First-principles data

Q: What does HISS give for interstitial H near the interface of SiO2 on relaxed Si0.25Ge0.75(001) (2.8 Å from interface 2 in a-SiO2, bonded to 1 Ge for q = +1 and to 1 H for q = -1) (remark: one site in one model; shallow levels aren't counted; the defect moves or rebonds away from this site; its depth differs with its charge)?
A: The stable defect charge at EF − EV = 0, with EV that of Si0.25Ge0.75 is 1 e and the lowest-energy charge state with the Fermi level at the Si0.25Ge0.75 CBM is -1 e.